Crystal, Symmetry, Case, Theory, Remark, Substitution energy E_sub [eV]
GeSiO4, I41md, "Bi substituting for Ge, 1 in 6", LDA, doubtful, 5.73
TaNbAl₆, "Cmmm, #65", "Zr_{Nb} defect, under -0.75% of biaxial strain in the (010) plane ({001} on the underlying tetragonal axes), 1 in 4", PBEsol, -, -0.09
Hf₂SnSiO₈, "I4̄m2, #119", "Bi_{Hf} defect (4-fold site), 1 in 4", PBE, doubtful: it includes the strain energy of another functional's geometry, 7.98
YSc₃InN₅, "R3m, #160", "Si_{N} defect (site 4 of 5), 1 in 15", vdW-DF, doubtful: it includes the strain energy of another functional's geometry, 6.12
In3GaSe3S, P3m1, "Si substituting for In (site 2 of 3), 1 in 12", PBE+D3(BJ), -, 1.47
vacancy-ordered double perovskite Rb₂PtCl₆, -, "Ba_{Rb} defect, 1 in 8", PBEsol, doubtful, -2.28
Na4AgCl5, Immm, "I substituting for Cl (site 2 of 3), 1 in 15", LDA, doubtful: it includes the strain energy of another functional's geometry, 0.92
WHfS₂Te₂, "P6̄m2, #187", "Bi_{Te} defect, 1 in 8", PET-MAD-S 1.6 (machine-learned potential), doubtful: it includes the strain energy of another functional's geometry, 1.22
Sc₂GaAlO₆, "R3, #146", "Sn_{Ga} defect, 1 in 4", PET-OMat-S (machine-learned potential), -, 1.46
Cd₂SnGeO₆, "R3, #146", "Bi_{Ge} defect, 1 in 4", LDA, doubtful: it includes the strain energy of another functional's geometry, 3.24
Zn₃InGaO₆, "R3m, #160", "Sn_{In} defect, 1 in 4", r2SCAN, doubtful, 0.91
PdPtGe, "Cm, #8", "Pb_{Ge} defect (next to 4 Pd and 5 Pt), 1 in 9", LDA, doubtful: it includes the strain energy of another functional's geometry, 2.03
TiW₃Al₂C₂, "P3m1, #156", "vanadium replacing W (site 2 of 3), 1 in 12", PBEsol, -, -1.34
chalcopyrite CuGaSe2, I-42d, "Ge substituting for Ga, 1 in 8", PET-OMAD-S (machine-learned potential), -, 1.34
Ta₂NbC₃, "P3̄m1, #164", "Ti_{Nb} defect, 1 in 4", PET-MAD-S 1.6 (machine-learned potential), -, -0.96
WC-type TaC, P-6m2, "Se substituting for C, 1 in 18", MACE-MPA-0 (machine-learned potential), -, 0.94